Computed values

HSE06 (relaxed in HSE06) gives hydrogen interstitial (H_i) in low-density amorphous InGaZnO4, density 5.24 g/cc (averaged over sites) (remark: a learned potential made the glass; not checked against measurements; the RPA puts such levels lower in energy) a charge transition level ε(+1/-1) below the CBM with the -1 state restricted to the hydride of -0.71 eV.